Simulation summary

We ran optB86b-vdW on Sc2Cu4Al5Ga (space group Cmmm, #65) (remark: doubtful: it includes the strain energy of another functional's geometry) and found that its energy of mixing from ScCu2Al3 and ScCu2Ga3 in the P6/mmm structure is -6.274 meV/atom.